scalar-relativistic r²SCAN gives a two-atom system of uncharged Cl and Kr in free space (most stable electronic state found, plus sign indicates excess positive charge on the Kr side) a dipole moment (0.5 Å apart) of 1.11 D, a dipole moment (0.6 Å apart) of 1.42 D, a dipole moment (0.7 Å apart) of 1.14 D, a dipole moment (0.8 Å apart) of 0.79 D, a dipole moment (0.9 Å apart) of 0.59 D and a dipole moment (1 Å apart) of 0.47 D.
scalar-relativistic r²SCAN gives a two-atom system of uncharged Se and Pt in free space (most stable electronic state found, plus sign indicates excess positive charge on the Pt side) a dipole moment (1.4 Å apart) of 0.35 D, a dipole moment (1.5 Å apart) of 0.54 D, a dipole moment (1.6 Å apart) of 0.66 D, a dipole moment (1.8 Å apart) of 0.79 D and a dipole moment (2 Å apart) of 0.90 D.
ωB97X-D3(BJ) gives gaseous Ru(C2H5)I(CO)2 a dipole moment of 4.03 D.
PBE0-D3(BJ) gives gaseous CrO2(OtBu)2 a dipole moment of 3.49 D, a HOMO energy of -8.16 eV, a theoretical HOMO-LUMO gap of 5.21 eV, a zero-point energy of 682.1 kJ/mol, a standard entropy at 298 K of 528 J/(mol K) and a harmonic wavenumber of the strongest infrared band of 969 cm-1.